Within r2SCAN+rVV10, ScAlN2(100) [Pmc21] [wurtzite (11-20)]/Sr3As4(010) [Fdd2] is found to have a W_sep of 0.94 J/m², a minimum distance across the interface d_min of 2.47 Å and an interfacial dipole of 0.81 eV.
ZrO2(100) [Pca21]/SiO2(110) [I-42d] was studied in r2SCAN+rVV10, where its minimum distance across the interface d_min equals 1.63 Å and its interfacial dipole equals -1.11 eV.